Simulation summary

- theta-Al2O3 (C2/m), F on O's site next to a vacancy of O, charge 0, spin 1/2, on the O site with 3 Al at a mean 1.83 Å and the O site with 3 Al at a mean 1.79 Å, about C1 symmetry, nucleus: O with 3 Al at 1.78 to 1.84 Å, 3.39 Å from the atom with the most spin: DD-PBE0 on HSE06 geometries ¹⁷O Fermi contact term -45.2 MHz, electron–nuclear dipolar coupling constant T for ¹⁷O (A∥ = A_iso + 2T) -3.97 MHz, e²qQ/h for ¹⁷O 2.69 MHz, atomic spin population (Voronoi partitioning) 0.032 electrons
- hydroxylated monoclinic HfO2(001) surface bearing 7.6 bridging OH per nm², reaction O-H* + SiH3(NiPr2) → O-SiH3* + HNiPr2 (first ligand exchange), slab area 1.06 nm² per cell: RPBE//r²SCAN+rVV10 (remark: r2SCAN+rVV10 missed its lab check on barriers; other bonds change too) Ea (largest rise from a local minimum to a saddle point) 0.43 eV, saddle-point energy relative to the reactant asymptote 0.93 eV, transition-state energy relative to the adsorbed products 0.77 eV, overall Ea (max. rise from any state to a later state, incl. desorption) 1.02 eV
- amorphous-phase GeSe, reaction Ge-Se + H2O → Ge-OH + H-Se of one molecule with one Ge-Se bond, breaking one 2.52 Å bond, chosen for its low saddle-point energy, between an attacked Ge with 3 Se ligands and a leaving Se linking 2 Ge at an angle of 89°: r²SCAN+rVV10 (remark: barely checked against measurements; a learned potential made the glass; probably about 0.2 eV too low, to judge by coupled cluster on molecules; the attacked bond doesn't fully break; a higher saddle may lie on the way) ΔE‡ (relative to the separated gas molecule and glass) 0.47 eV, energy barrier relative to the most stable pre-reaction complex at the bond 0.86 eV
- Si(100)-(2×1), with one NH2 and one H on each dimer, and every NH2 on the same side of the row, band of the Si-N stretch of NH2 bonded to Si (4 modes per cell) at the reacting site before the step N-H* + MoO2Cl2 → N-MoO2Cl* + HCl, 1.2 nm² cell: rev-vdW-DF2 (remark: not checked against measurements) IR band intensity per simulation cell (electric field along the surface normal) 38 km/mol
- intergranular diffusion of fluorine along the Σ5(310)[001] symmetrical tilt boundary of bcc tungsten: RPBE (remark: the same calculation in r2SCAN missed its lab check) segregation energy relative to the most stable site in bulk W (negative = favourable) -2.56 eV
- zinc-blende gallium monoarsenide (F-43m), Au dopant on a Ga site (AuGa), charge 0, spin 1, about C3v symmetry, nucleus: Au with 4 As at 2.47 to 2.53 Å, part of the defect and with the most spin: HSE06 hybrid DFT (remark: transition-metal guests' couplings missed their lab check; the ground state is unsure; sensitive to the k-mesh; the orbital term is left out, and may be large) ¹⁹⁷Au principal hyperfine coupling constant of smallest magnitude -40.2 MHz, middle-magnitude ¹⁹⁷Au hyperfine A-tensor eigenvalue -40.2 MHz, A(¹⁹⁷Au) principal value (largest in magnitude) -58.4 MHz, ¹⁹⁷Au isotropic hyperfine coupling from core spin polarization -15.7 MHz
- columbium carbide (Fm-3m), Be_i diffusion: r2SCAN meta-GGA (remark: not checked against measurements) activation energy for migration in three dimensions 2.12 eV, dissolution energy of Be at the rate-limiting saddle point (reference: bulk beryllium) 5.00 eV
- SiHBr3 adsorbate on the Si-terminated (021) surface of ZrSi2 (axis setting c < a < b): rev-vdW-DF2 shortest H-Zr distance (adsorbate H, surface Zr) 2.26 angstrom, Br-Si bond length of the adsorbed species 2.21 angstrom, Si-H bond length of the adsorbed species 1.50 angstrom
- the gas-phase dissociative electron attachment e⁻ + BMe2(dmae) → BMe(dmae)⁻ (rearranged) + CH3, dmae: 2-dimethylaminoethoxo: r²SCAN-D4//ωB97X-D3(BJ) (remark: not checked against measurements) thermochemical onset at 0 K 4.14 eV
- clean C(100)-(2×1) surface of diamond, with symmetric dimers, after uptake of 7.9 Cl atoms/nm², 1.01 nm^2 surface supercell: r²SCAN+rVV10 (remark: r2SCAN+rVV10's magnetism here may be an artefact) initial mean Bader charge of surface C later bonded to 1 added Cl -0.04 e, q_C from Bader analysis, averaged over surface C with 1 bonded added Cl, after modification 0.16 e, initial mean bond distance to back-bonded C neighbors, intact bonds, for surface C that takes up 1 added Cl 1.469 angstrom, average length of the unbroken C–C back bonds after surface modification, for surface C atoms with 1 added Cl attached 1.569 angstrom
- HfO2/SiO2 on Si(110), Hf atom (bonded to 6 O at 1.96 to 2.16 Å; 5.5 Å from the defect's centre; 1.4 Å into the amorphous HfO2 from the SiO2/HfO2 interface nearest the channel's lower face) at interstitial H (charge +1; 1.5 Å into the amorphous SiO2 from the Si/SiO2 interface at the channel's lower face) in a stack: r²SCAN ΔSCF on HSE06 geometries (remark: atoms' shifts narrowly missed their lab check; one small model of the interface; without the defect, a final state kept from drawing electrons into an empty level; a final state kept from drawing electrons into an empty level; the frozen core made Hf's shifts 21% too large in test molecules) Hf 4f BE shift vs. the same atom without the defect 0.12 eV
- hydrogen transfer to the surface (CoH(PF3)4* → Co(PF3)4* + H*) on Si-terminated CoSi2(111) with an initial Si adatom density of 6.1 nm⁻², cell cross-section 1.49 nm^2: rev-vdW-DF2 (remark: this method missed its lab check on clean surfaces' barriers; the barrier may be too low, as DFT didn't follow the whole path; the clean surface's cell may differ in width) ΔΔE_TS (covered − clean, each vs. gas phase) -0.58 eV
- amorphous phase of In-Ga-Zn-O with 1:3:2 cation stoichiometry, O atom (neighbours Ga at 1.88 Å (which has 4 O), Ga at 2.00 Å (4 O), Zn at 2.12 Å (5 O), In at 2.29 Å (5 O)), quenched, defect-free, sample ID 6, 1 eV broadening applied, energy calibrant: measured ZnO peak: r²SCAN with a full core hole (remark: not checked against measurements; a learned potential made the glass) O K-edge XANES peak height (absolute cross section, peak 1 of 2) 1.12 Mb, maximum cross-section σ_max of O K-edge absorption peak 2 of 2 0.87 Mb
- ZrN (Fm-3m), dissolved Rh, rich limits set by the pure elements or spontaneous vacancies, ignoring other compounds: RPBE on r²SCAN geometries (remark: the same calculation in r2SCAN missed its lab check) equilibrium activation energy for diffusion by the Zr vacancy mechanism, relative to its most stable site (Zr-rich limit) 5.59 eV, activation energy for N-vacancy-mediated diffusion at equilibrium under Zr-rich conditions, referenced to the most stable site 3.02 eV, activation energy for Zr-vacancy-mediated diffusion at equilibrium under N-rich conditions, referenced to the most stable site 2.38 eV, equilibrium activation energy for diffusion by the N vacancy mechanism, relative to its most stable site (N-rich limit) 7.69 eV
- interstitial H in amorphous In-Sn-Zn oxide (In:Sn:Zn = 3:1:2), 145-atom sample no. 2: r²SCAN + transition-state theory (remark: a learned potential made the glass; the activation energy is too high, to judge by measurements on In-Ga-Zn oxides) log10(D [cm²/s]) (q = +1, T = 100 °C) -15.3, log10(D [cm²/s]) (q = +1, T = 200 °C) -12.5, log10(D [cm²/s]) (q = +1, T = 300 °C) -10.7, log10(D [cm²/s]) (q = +1, T = 400 °C) -9.5
- amorphous phase of In-Ga-Zn-O with 1:4:1 cation stoichiometry, O atom (neighbours Ga at 1.90 Å (which has 4 O), Zn at 1.92 Å (4 O), Ga at 1.95 Å (5 O), Zn at 2.40 Å (4 O); 2.44 Å from the defect) at interstitial H (charge -1; as H on metal; nearest metals Ga at 1.7 Å, Zn at 1.9 Å, Zn at 2.6 Å, Ga at 3.1 Å and Ga at 3.3 Å): LAK ΔSCF on r²SCAN geometries (remark: not checked against measurements; a learned potential made the glass; usually not the lowest form at this charge; without the cell's charged background, about 0.2 eV higher per unit of positive charge) ΔBE(O 1s) relative to the O mean in the defect-free film -0.52 eV
- BAs (F-43m) with Mg on 3.12% of the B sites (1.1×10²¹ cm⁻³), periodic array of neutral dopants, at the undoped r2SCAN lattice, no spin-orbit coupling: TASK on r²SCAN geometries (remark: the same calculation in HSE06 missed its lab check) rigid-band optical mass of the undoped host at the same hole density 0.311 m₀, unscreened plasma frequency ħω_p (rigid-band model of the undoped host, same hole density) 2.25 eV
- amorphous In-Zn-O with In:Zn = 2:1, In atom (bonded to 6 O; 3.57 Å from the defect) at interstitial H (charge -1; as H on metal; nearest metals In at 1.9 Å, In at 2.0 Å, Zn at 2.5 Å, Zn at 2.8 Å and In at 3.0 Å): HSE06 on r²SCAN geometries (remark: such values missed their lab check, which had only other elements; a learned potential made the glass; usually not the lowest form at this charge) ¹¹⁵In quadrupole coupling C_Q (eQV_zz/h) 163 MHz
- gaseous GaMe2(iPr-amd)⁺, doublet, cation of: (N,N'-diisopropylacetamidinato)dimethylgallium: ωB97X-D3(BJ) r(Ga-C) (center to ligand) 1.946 angstrom, r(Ga-N) (center to ligand) 2.126 angstrom, bond angle ∠(C–Ga–C) 137 deg, θ(C–Ga–N) 108 deg, bond angle ∠(N–Ga–N) 61 deg
- initially bare Ge(100), with buckled dimers (p(2×2)), then modified (added HF: 1.6 per nm²), recoil ejection of H from the surface, kick along the outward normal to the H atom, which has 1 H-Ge bond to the surface and lies 0.15 Å below the highest atom, 1.28 nm² cell at 0 K: r2SCAN meta-GGA H–Ge distance (bond to the surface, before recoil) 1.54 angstrom, QTAIM charge of the kicked H atom prior to the kick -0.25 e
- amorphous Ga-Zn-O with Ga:Zn = 1:1, Ga atom (bonded to 4 O; to 5 O without the defect; 2.40 Å from the defect) at an O vacancy (charge 0; the missing O was bonded to 3 Ga; nearest metals Ga at 1.6 Å, Ga at 1.7 Å, Ga at 2.4 Å, Zn at 3.0 Å and Zn at 3.4 Å): HSE06 on r²SCAN geometries (remark: such values missed their lab check; a learned potential made the glass) ⁷¹Ga quadrupole coupling constant (C_Q) 40.2 MHz
- the gas-phase ligand exchange SiH2I2 + SiCl(CH3)3 → SiH2ClI + SiI(CH3)3: ωB97X-D3(BJ) entropy of the singlet transition state relative to the separated reactants at 298 K and 1 bar -170.7 J/(mol K), ΔE_ZPE (singlet TS minus separated reactants) 3.9 kJ mol⁻¹
- the aqueous oxidation of the Si-Si bond of SiH2(OH)-SiH3 (a cluster model of silicon) by ClO⁻, 3 further explicit waters, etchant at 1 mol/L, one-step oxidation: ωB97M-V/C-PCM//B3LYP-D4 (remark: this method missed its lab check) ΔG(separated reactants → reactant complex) at 25 °C 18.2 kJ mol⁻¹, Gibbs energy of the transition state relative to the separated reactants (2 Si-O bonds form, Si-Si breaks and O-Cl breaks, 25 °C) 35.4 kJ/mol, G_rel of the product complex (25 °C, reference: infinitely separated reactants) -506.5 kJ mol⁻¹
- N_O near the a-HfO2/a-InGa3Zn2O8 interface, at a depth of 1.1 Å in amorphous HfO2 from interface 1, 3-fold coordinated by Hf: HISS (remark: one site in one model; a metastable level in HSE06; the same calculation in HSE06 missed its lab check) E(0/-1) − EV, with EV of amorphous InGa3Zn2O8 2.79 eV
- amorphous In-Ga-O with In:Ga = 1:5, O atom (bonded to 1 In and 2 Ga at 1.81 to 2.20 Å), defect-free, melt-quenched sample 6: LAK on r²SCAN geometries (remark: such values missed their lab check; a learned potential made the glass) oxygen-17 quadrupolar coupling C_Q 4.90 MHz
- amorphous phase of In-Ga-Zn-O with 4:1:1 cation stoichiometry, In atom (bonded to 6 O; to 5 O without the defect; 3.54 Å from the defect) at interstitial H (charge +1; as a hydroxyl; nearest metals Zn at 2.5 Å, In at 2.6 Å, In at 2.6 Å, In at 3.3 Å and Zn at 3.4 Å): HSE06 on r²SCAN geometries (remark: such values missed their lab check, which had only other elements; a learned potential made the glass; the sign means little, as η is near 1) ¹¹⁵In quadrupole coupling C_Q (eQV_zz/h) 234 MHz
- the second transition state in the aqueous cleavage of the Si-H bond of Si(OSiH3)(SiH3)2-H (a cluster model of silicon's native oxide) by HF with H3O⁺, 3 further explicit waters, etchant at 1 mol/L, its parts already together, associative path; at this point: H transfer: B3LYP-D4/C-PCM Si(central)–H(leaving) bond length 1.485 angstrom, imaginary frequency (absolute value) 113 1/cm
- capacitor at V = 0 (film: wurtzite Ga0.67Sc0.33N (0001), both electrodes: IrAl (001) with Al termination), 8 cation layers thick, ordered alloy with zigzag minority-cation chains, CsCl-type IrAl strained to match the film, abrupt interfaces, single domain: r²SCAN+rVV10 (remark: not checked against measurements) principal strain ε_min of the electrode constrained to the film lattice (negative if compressive) -4.3 %, max. principal electrode strain for lattice matching to the film (tensile > 0) -0.5 %
- SiH2OH* → SiH2* + OH* on the Mo/Si-terminated tetragonal MoSi2(110) surface: r²SCAN+rVV10//rev-vdW-DF2 (remark: the same calculation in rev-vdW-DF2 missed its lab check) barrier height from the adsorbed reactant to the transition state 0.76 eV
- non-defective Hf-O bond near the HfO2-on-Si(001) interface, 1.7 Å into the amorphous HfO2 from interface 1, the upper (001) face of Si against HfO2, total charge 0, reaction: Hf-O + NH3 → Hf-NH2 + H-O: RPBE + transition-state theory with a kT/h prefactor (remark: one path at one site in one model; the bonds that change differ from those named; not checked against measurements) log10(kf/s⁻¹) with zero-point energy correction at 125 °C -6.8, log10(kf/s⁻¹) with zero-point energy correction at 400 °C 1.5, log10(k_reverse [s⁻¹]) at 125 °C, incl. ZPE 7.2, log10(k_reverse [s⁻¹]) at 400 °C, incl. ZPE 9.8
- bare (101) surface of anatase TiO2, O atom (bonded to C and Si, and to Ti of the surface) of intact adsorbed SiMe3(OMe), adsorbate coverage of 0.86 per nm²: r²SCAN ΔSCF on r²SCAN+rVV10 geometries (remark: not checked against measurements) core-level O 1s binding-energy shift (relative to O bonded to C and Si in gaseous SiMe3(OMe)) 0.55 eV, initial-state part of the O 1s shift (relative to O bonded to C and Si in gaseous SiMe3(OMe)) 2.11 eV, final-state (screening) part of the O 1s shift (relative to O bonded to C and Si in gaseous SiMe3(OMe)) -1.56 eV
- zinc-blende SiGe (F-43m), Fe on Si's site, an ordered alloy, charge 0, spin 2, about C3v symmetry, nucleus: Si with 4 Ge at 2.38 to 2.41 Å, 3.96 Å from the atom with the most spin, mean of 6 alike: r²SCAN on HSE06 geometries (remark: a mean over unlike nuclei or directions; the isotropic part lacks core polarization) A_iso(²⁹Si) -6.35 MHz, axial spin-dipolar term b of the ²⁹Si A-tensor (A∥ = a_iso + 2b) -1.06 MHz